Computed values

an O vacancy with added F near the interface of amorphous SiO2 on amorphous InGaZnO4 (model 2), 0.5 Å into the amorphous SiO2 from interface 2 / DFT-r2SCAN (remark: one site in one model; includes a wider rearrangement of the stack; not checked against measurements) / F binding energy relative to interstitial F 5.4 Å into a-SiO2, positive if bound, EF at the VBM of a-InGaZnO4 3.03 eV / F dissociation energy to interstitial F 5.4 Å into a-SiO2, EF at mid-gap of a-InGaZnO4 3.79 eV / EB, positive when bound, relative to interstitial F 5.4 Å deep in amorphous SiO2, EF = E_CBM of amorphous InGaZnO4 4.23 eV